Calculated properties

Formula; System; Theory; Remark; Smallest distance between an oxygen atom and any ruthenium atom [Å]; Q_Bader of solute O [e]; GB expansion along the plane normal, referenced to the clean GB [Å]
O at the Σ7 (0001) twist grain boundary in hcp Ru; interstitial, 2.26 solute atoms per nm²; r²SCAN; the solute changed the boundary's structure; 2.08; -1.03; 0.11